Simulation summary

Crystal & Symmetry & Case & Functional & Result \\
\hline
AlN & P63mc & H on N's site at the threading screw (c-type) dislocation, Burgers vector [0001], line along [0001], lowest core structure found, one defect per 10.0 Å of line & DFT-r2SCAN & d_NN(H), bulk, q = +2 2.02 Å; Löwdin charge of H in the bulk, charge state +2 -0.23 e \\
cubic SiC & F-43m, cubic & H interstitial at the perfect screw dislocation, Burgers vector 1/2⟨110⟩, line along ⟨110⟩, core structure: glide set, reconstructed with a double period, one defect per 12.3 Å of line & DFT-r2SCAN & distance between H and its closest neighboring atom at the core, charge +1 1.66 Å; Löwdin atomic charge of H at the dislocation core (defect charge state +1) -0.16 e; separation between the most favourable binding site and the centre of the dislocation core in charge state +1 0.4 Å; Voronoi excess volume, before segregation, of its most favourable core site at charge +1 4.0 % \\